Calculated properties

inward diffusion of F at the Si-terminated tetragonal MoSi2(112) surface, the most weakly bound atom of an adsorbed layer of 4.8 F atoms/nm² (4 per cell), with the others left on the surface, from its most stable site on the surface to that up to 2.15 Å deep
functional: RPBE on rescaled rev-vdW-DF2 geometries
remark: not checked against measurements; the highest saddle may be that of a move along the surface; the saddle leads to a state with a displaced host atom
overall barrier height excluding zero-point energy: 4.91 eV

hydroxylated α-Al$_{2}$O$_{3}$(0001) with 15.3 bridging OH per nm², reaction O-H* + As(NMe2)3 → O-As(NMe2)2* + HNMe2 (first ligand exchange), in-plane supercell area of 1.37 nm²
functional: r²SCAN+rVV10
remark: this method missed its lab check on barriers; includes a rearrangement after desorption
effective activation barrier E$_{eff}$ (maximum height of any state above any preceding state, desorption included): 1.16 eV

α-cristobalite SiO$_{2}$(101) slab terminated by 4.9 single Si–OH groups per nm² of surface, etch step (*NH)SiF2(CH3) + HF(g) + NH3(g) → *NH2 + NH3(g) + SiF3(CH3)(g) (HF breaking the last Si-N back bond, with NH3 as the proton's relay), simulation cell of 1.63 nm²
functional: r²SCAN+rVV10
remark: this method missed its lab check on barriers; a better way to the gas may need less; a lower path may exist; a proton is already shared or passed in the adsorbed state
ΔE$_{overall}$ (maximum of later-state minus earlier-state energy, incl. desorption): 1.31 eV

hydroxylated wurtzite ZnO(0001) with 5.6 bridging OH per nm², etch step *Zn + *OH + HF(g) + H2O(g) → *Zn-F + H2O(g) + H2O(g) (HF turning OH into H2O, with H2O as the proton's relay), simulation cell of 1.08 nm²
functional: rev-vdW-DF2//r²SCAN+rVV10
remark: not checked against measurements; a better way to the gas may need less; a higher saddle may lie on the way; other bonds change too; the polar slab has an unscreened field; the saddle covers only a later part of the step
ΔE$_{overall}$ (maximum of later-state minus earlier-state energy, incl. desorption): 2.37 eV